Simulation summary

With SCAN, we obtain for LaScAg2Cd2As4 (P3m1) (remark: doubtful: it includes the strain energy of another functional's geometry) an E_form of -0.7 eV/atom.
Calculations on CuAsN2 (P1) with PBEsol yield a density of states within about 0.4 eV of the Fermi energy of 0.447 states/eV per atom and a relative energy E_rel (reference: I-42d ordering) of 167.8 meV/atom.